Computed values

compound  system  theory  remark  Zr 3d5/2 core ionization energy (relative to the vacuum level of the surface with no adsorbate, calibrated using one experimental peak) [eV]
surface-hydroxylated m-ZrO$_{2}$($\bar{1}$11) (4.5 OH_br/nm²)  surface Zr atom (bonded to 6 O, and to F of the adsorbate; 1.5 Å below the adsorbate-free surface's top heavy atom; one of 2 alike) beside intact adsorbed WF6, coverage 0.75 per nm²  HSE06 ΔSCF on r²SCAN+rVV10 geometries  its lab check passed, but had no case like this; its calibration, in a metal, may not carry over; a bond of the surface opens; less sure for a transition metal in a compound  186.36
hydroxylated α-Al2O3(0001), with 15.3 bridging OH per nm²  Zr atom (in C9H24N3Zr; bonded to 3 N, and to 3 O of the surface) of the adsorbed product of the step O-H* + Zr(NEtMe)4 → O-Zr(NEtMe)3* + HNEtMe, coverage 0.73 per nm²  r²SCAN ΔSCF on r²SCAN+rVV10 geometries  its lab check passed, but had no case like this; its calibration, in a metal, may not carry over; the product may have lower forms; less sure for a transition metal in a compound  184.42